First-principles data

Compound; Space group; System; Method; Remark; Result
Si2N2O; Cmc21, No. 36; nickel replacing silicon (Ni(Si)), M_tot = 3 μ_B at q = -1, M_tot = 2 μ_B at q = -2; HISS; such values missed their lab check; "PL band width W(0 K) for electron capture by the -1 state 0.58 eV; free-to-bound emission linewidth at 0 K (hole capture in charge state -2) 0.59 eV"
cubic diamond (C); -; substitutional tungsten (W(C)), total spin moment of 1 μB in the -1 charge state and 0 μB in the -2 charge state, with a metastable structure in the -1 charge state; DFT-HSE06; such values missed their lab check; "PL band width W(0 K) for electron capture by the -1 state 0.28 eV; free-to-bound emission linewidth at 0 K (hole capture in charge state -2) 0.22 eV"
CuAu-I ordered In0.5Ga0.5As; P-4m2, No. 115; rhenium replacing gallium (Re(Ga)), M_tot = 1 μ_B at q = +1, M_tot = 0 μ_B at q = 0; DFT-HSE06; such values missed their lab check; "PL band width W(0 K) for electron capture by the +1 state 0.09 eV; free-to-bound emission linewidth at 0 K (hole capture in charge state 0) 0.09 eV"
wurtzite GaN; P63mc, No. 186; complex of magnesium replacing gallium and a vacant nitrogen site (Mg(Ga)–Va(N)), M_tot = 0 μ_B at q = +2, M_tot = 1 μ_B at q = +1; HISS; "one charge is never the lowest (negative U); such values missed their lab check"; PL band width W(0 K) for electron capture by the +2 state 0.43 eV
alpha-Al2O3; R-3c, No. 167; germanium replacing aluminum (Ge(Al)), M_tot = 0 μ_B at q = -1, M_tot = 1 μ_B at q = -2; DD-r2SCAN; "one charge is never the lowest (negative U); such values missed their lab check"; free-to-bound emission linewidth at 0 K (hole capture in charge state -2) 0.62 eV
Si-I; -; complex of substitutional carbon and an interstitial chlorine atom (C(Si)–Cl(i)), total spin moment of 1 μB in the 0 charge state and 0 μB in the -1 charge state, with a metastable structure in the 0 charge state; DD-r2SCAN; "it has rearranged away from the named sites; such values missed their lab check"; free-to-bound emission linewidth at 0 K (hole capture in charge state -1) 0.12 eV
α-quartz SiO2; -; complex of sulfur replacing oxygen and tin replacing silicon (S(O)–Sn(Si)), total spin moment of 1 μB in the +3 charge state and 0 μB in the +2 charge state, with a metastable structure in the +2 charge state; HISS; "it has rearranged away from the named sites; one charge is never the lowest (negative U); an unsure charge correction; such values missed their lab check"; PL band width W(0 K) for electron capture by the +3 state 0.60 eV
zinc-blende BN; -; vacant nitrogen site (Va(N)), M_tot = 1 μ_B at q = 0, M_tot = 0 μ_B at q = -1; DFT-HSE06; such values missed their lab check; free-to-bound emission linewidth at 0 K (hole capture in charge state -1) 0.87 eV
monoclinic ZrO2; -; technetium replacing zirconium (Tc(Zr)), total spin moment of 2 μB in the -3 charge state and 1 μB in the -4 charge state, with a metastable structure in the -3 charge state; HISS; "one charge is never the lowest (negative U); one vibration describes it poorly; the host also self-traps holes; such values missed their lab check"; free-to-bound emission linewidth at 0 K (hole capture in charge state -4) 0.40 eV
monoclinic HfO2; -; complex of lutetium replacing hafnium and a vacant oxygen site (Lu(Hf)–Va(O)), on O bonded to 3 Hf at 2.08 Å on average, magnetization 0 μB per cell at charge +1 and 1 μB per cell at charge 0, not the lowest-energy form at charge 0; HISS; "the host also self-traps holes; such values missed their lab check"; free-to-bound emission linewidth at 0 K (hole capture in charge state 0) 0.53 eV
HfZrO4; Pc; Rh on Hf's site, net spin 1 μB at charge -4 and 0 μB at charge -5, in a metastable form at charge -5; HISS; "it has rearranged away from the named sites; one charge is never the lowest (negative U); the host also self-traps holes; such values missed their lab check"; free-to-bound emission linewidth at 0 K (hole capture in charge state -5) 0.50 eV
w-AlN; -; complex of carbon replacing nitrogen and a vacant aluminum site (C(N)–Va(Al)), total spin moment of 0 μB in the -2 charge state and 1 μB in the -3 charge state, with a metastable structure in the -2 charge state; DFT-HSE06; "the pair isn't bound at some charges; such values missed their lab check"; "PL band width W(0 K) for electron capture by the -2 state 0.49 eV; free-to-bound emission linewidth at 0 K (hole capture in charge state -3) 0.47 eV"
argutite (GeO2); -; rhodium replacing germanium (Rh(Ge)), M_tot = 1 μ_B at q = 0, M_tot = 0 μ_B at q = -1; DFT-HSE06; such values missed their lab check; "PL band width W(0 K) for electron capture by the 0 state 0.58 eV; free-to-bound emission linewidth at 0 K (hole capture in charge state -1) 0.57 eV"
bixbyite In2O3; -; ruthenium replacing indium (Ru(In)), at the In site with 6 O neighbors (average distance 2.18 Å), spin moment 2 μB in the +1 charge state and 1 μB in the 0 charge state; DFT-r2SCAN; "one charge would lose its carrier to a band; the host also self-traps holes; such values missed their lab check"; free-to-bound emission linewidth at 0 K (hole capture in charge state 0) 0.42 eV
beta-Si3N4; -; complex of oxygen replacing nitrogen and a vacant nitrogen site (O(N)–Va(N)), at N sites with 3 Si neighbors (average 1.73 Å) and 3 Si neighbors (average 1.74 Å), spin moment 0 μB in the 0 charge state and 1 μB in the -1 charge state, with the 0 charge state in a metastable structure; DFT-r2SCAN; such values missed their lab check; "PL band width W(0 K) for electron capture by the 0 state 0.56 eV; free-to-bound emission linewidth at 0 K (hole capture in charge state -1) 0.49 eV"
wurtzite ZnO; P63mc, No. 186; arsenic replacing oxygen (As(O)), M_tot = 2 μ_B at q = +1, M_tot = 1 μ_B at q = 0; DFT-HSE06; such values missed their lab check; "PL band width W(0 K) for electron capture by the +1 state 0.35 eV; free-to-bound emission linewidth at 0 K (hole capture in charge state 0) 0.35 eV"